Simulation summary

At the rev-vdW-DF2 level, an ordered monolayer of the phosphonic acid C6H6F9O3P (R-PO(OH)2 → RPO3H* + ½ H2, R = 1H,1H,2H,2H-perfluorohexyl) on Ir(111) (clean surface) (2.24 molecules per square nanometre, with 1 in the computational cell) shows a number of gauche defects in the chains of 0 per cell, an average number of bonds to the surface of 2 per molecule and an average adsorbate–substrate bond length d(O–Ir) of 2.12 Å.

At the rev-vdW-DF2 level, an ordered monolayer of the carboxylic acid C12H24O2 (R-COOH → RCOO* + ½ H2, R = undecyl) on Rh(111) (clean surface) (5.36 molecules per square nanometre, with 1 in the computational cell) shows a number of gauche defects in the chains of 0 per cell, an average number of bonds to the surface of 2 per molecule and an average adsorbate–substrate bond length d(O–Rh) of 2.08 Å.

At the rev-vdW-DF2 level, an ordered monolayer of the alkyne C6H10 (Ge-H* + R-C≡CH → Ge-CH=CHR*, R = butyl) on Ge(111), with one H on each top Ge atom (4.81 molecules per nm², 2 per cell) shows a number of gauche defects in the chains of 0 per cell, an average number of bonds to the surface of 1 per molecule and an average adsorbate–substrate bond length d(C–Ge) of 1.96 Å.

According to rev-vdW-DF2, an ordered monolayer of the alcohol C4H10O (R-OH → RO* + H*, R = butyl, H* on a surface anion) on adsorbate-free rutile-type TiO2(110) (5.23 molecules per square nanometre, with 2 in the computational cell) (remark: sensitive to the slab's thickness; not every molecule is bonded to the surface; protons moved, so the layer isn't quite the equation's product) has a number of gauche defects in the chains of 0 per cell, an average number of bonds to the surface of 0.5 per molecule and an O–Ti adsorption bond length (O of the molecule, Ti of the surface) of 1.86 Å.

According to rev-vdW-DF2, an ordered monolayer of the alkene C14H28 (Si-H* + R-CH=CH2 → Si-CH2CH2R*, R = dodecyl) on hydrogen-terminated silicon (110) surface with a single hydrogen atom on every outermost silicon atom (3.19 molecules per square nanometre, with 2 in the computational cell) has a number of gauche defects in the chains of 0 per cell, an average number of bonds to the surface of 1 per molecule and an average adsorbate–substrate bond length d(C–Si) of 1.92 Å.

According to rev-vdW-DF2, an ordered monolayer of the sulfonic acid C10H5F17O3S (R-SO3H → RSO3* + H*, R = 1H,1H,2H,2H-perfluorodecyl, H* on a surface anion) on pristine (1-102) face of the α polymorph of Al2O3 (2.05 molecules per square nanometre, with 1 in the computational cell) has a number of gauche defects in the chains of 1 per cell, an average number of bonds to the surface of 2 per molecule and an average adsorbate–substrate bond length d(O–Al) of 1.88 Å.

At the rev-vdW-DF2 level, an ordered monolayer of the phosphonic acid C12H24F3O3P (R-PO(OH)2 → RPO3H* + H*, R = 12,12,12-trifluorododecyl, H* on a surface anion) on pristine GaN(10-10) (2.43 molecules per square nanometre, with 2 in the computational cell) (remark: protons moved, so the layer isn't quite the equation's product) shows a number of gauche defects in the chains of 0 per cell, an average number of bonds to the surface of 2 per molecule and an average adsorbate–substrate bond length d(O–Ga) of 1.85 Å.